First-principles data

DFT-HSE06 run on interstitial C near the interface of SiO2 with the ±c faces of 4H-SiC, 2.2 Å into amorphous SiO2 from interface 2 (C face, (000-1), of 4H-SiC), bonded to 2 O + 1 Si at charge +2 and to 1 O + 2 Si at charge -2 (remark: one site in one model) finished: net spin magnetic moment in charge state -2 = 0.00 μ_B, nearest-neighbour distance of the C atom (C–O), q = -2 = 1.491 Å, intrinsic atomic orbital charge, C atom, q = -2 = -0.80 e
DFT-HSE06 run on Cu on Ga's site with added H near the interface of amorphous Al2O3 on amorphous InGaZnO4, 1.9 Å into the amorphous InGaZnO4 from interface 1 (remark: one site in one model; its depth differs with its charge) finished: net spin magnetic moment in charge state +2 = 1 μ_B, largest atomic Hirshfeld spin population, on Cu, charge state +2 = 0.73 μ_B
DFT-HSE06 run on interstitial O near the interface of amorphous SiO2 on amorphous InGaZnO4 (model 2), 1.1 Å into the amorphous InGaZnO4 from interface 2, bonded to 2 In + 1 Zn at charge +2, bonded to 2 In + 1 Zn at charge -2 (remark: one site in one model) finished: net spin magnetic moment in charge state -1 = 1 μ_B, nearest-neighbour distance of the O atom (O–Zn), q = -1 = 1.967 Å, intrinsic atomic orbital charge, O atom, q = -1 = -0.71 e, largest atomic Hirshfeld spin population, on O, charge state -1 = 0.58 μ_B